Computed values

A (001) film of NbScGe (about 7 Å thick (on the ordered crystal's own axes), with As for the outermost Sc) was studied in HISS+SOC, where its density of states within about 0.2 eV of the Fermi level equals 0.219 states/eV per atom.
A (110) slab of Sc3Te2S2 (space group #12) (10.7 Å film) was studied in DFT (r2SCAN), where its density of states within about 0.2 eV of the Fermi level equals 0.266 states/eV per atom.